- Ga3AlSb4 [Amm2]: PBEsol lowest optical phonon frequency at Γ (imaginary shown as negative) 40.89 cm-1, lattice thermal conductivity (κxx + κyy + κzz)/3 at 300 K 27.58 W/m·K, mean κ_lat of the monoisotopic crystal at T = 300 K 28.15 W/m·K
- BaLi2AlS4 [#23]: PBEsol lowest optical phonon frequency at Γ (imaginary shown as negative) 87.35 cm-1
- BaFeRhP2 [#119], ε = +1% along [001], all other strain components zero: HSE06 lowest optical phonon frequency at Γ (imaginary shown as negative) 83.78 cm-1
- Au2CuSn [#160], ε_biax = -0.5% in the (10-10) plane: PBEsol lowest optical phonon frequency at Γ (imaginary shown as negative) 80.63 cm-1